Calculated properties

formula, space group, case, method, remark, result
La4Ag2O, "I4/mmm, #139", -, DFT (r2SCAN), -, density of states within about 0.4 eV of the Fermi level 0.841 states/eV per atom
IrRh2Ni5, I4/mmm, "Ru substituting for Ir, 1 in 4", DFT (PBEsol), -, density of states within about 0.4 eV of the Fermi level 1.653 states/eV per atom; spin polarisation near the Fermi level -17.27 %; net spin moment of the cell 11.77 μB; largest spin moment on one atom 0.741 μB
Sr3CaPd2Ni2As8, "Cm, #8", -, DFT (LDA), -, density of states within about 0.4 eV of the Fermi level 0.387 states/eV per atom
Ta2V3Mo, "R-3m, #166", "Cr at the vanadium position (Cr_V), substituted fraction x = 1/12", DFT (r2SCAN), "doubtful: the average over energy may be far from the value at the Fermi level itself, and can even change the other way", density of states within about 0.4 eV of the Fermi level 0.541 states/eV per atom
SrAuSi, "P-6m2, #187", "Cd at the Au position (Cd_Au), substituted fraction x = 1/8", MS-B86bl, -, density of states within about 0.4 eV of the Fermi level 0.475 states/eV per atom
D022 vanadium trialuminide, -, "Ca at the vanadium position (Ca_V), substituted fraction x = 1/9", vdW-DF2, -, density of states within about 0.4 eV of the Fermi level 0.362 states/eV per atom
Ba2LaZrO6, "C2/m, #12", "neutral Zr-on-Ba antisite (Zr_Ba), simulation box of 30 atoms", WC, -, density of states within about 0.4 eV of the Fermi level 0.635 states/eV per atom
Mn3Fe4, "R3m, #160", -, r2SCAN+rVV10, "not the ground state; doubtful: the cells may be in different spin or electronic states, so their differences needn't come from the stated change", density of states within about 0.4 eV of the Fermi level 0.889 states/eV per atom
HfTiAuCu, "P4mm, #99", "Co at the Cu position (Co_Cu), with 12.5% cobalt", r2SCAN+SOC, -, density of states within about 0.4 eV of the Fermi level 0.581 states/eV per atom
HfNi2Si2, "P4/nmm, #129", "neutral missing Ni atom (v_Ni) (5-fold site), simulation box of 40 atoms", SG4, -, density of states within about 0.4 eV of the Fermi level 0.487 states/eV per atom
T′-La-438, -, "Ru at the Ni position (Ru_Ni) (site 1 of 2), substituted fraction x = 1/6", hybrid DFT (HSE06), -, density of states within about 0.4 eV of the Fermi level 0.058 states/eV per atom; spin polarisation near the Fermi level 29.76 %; net spin moment of the cell 6 μB; largest spin moment on one atom 1.263 μB
RhZn2Al6, "P31m, #157", "neutral missing Al atom (v_Al) (13-fold site), simulation box of 27 atoms", DFT (PBEsol), -, density of states within about 0.4 eV of the Fermi level 0.369 states/eV per atom
Ca2La3Sn3, "P63/mcm, #193", -, r2SCAN+rVV10, "doubtful: the average over energy may be far from the value at the Fermi level itself, and can even change the other way", density of states within about 0.4 eV of the Fermi level 0.470 states/eV per atom
VCr4Al, "F-43m, #216", "Fe at the Cr position (Fe_Cr), substituted fraction x = 1/16", DFT (PBEsol), -, density of states within about 0.4 eV of the Fermi level 0.659 states/eV per atom
Co4PdSe8, "I-4m2, #119", "neutral Se-on-Co antisite (Se_Co), simulation box of 26 atoms", HSE12s, -, density of states within about 0.4 eV of the Fermi level 0.355 states/eV per atom
Ti4CSb2P, "P-3m1, #164", "Pb at the Sb position (Pb_Sb), substituted fraction x = 1/8", revTPSS, -, density of states within about 0.4 eV of the Fermi level 0.621 states/eV per atom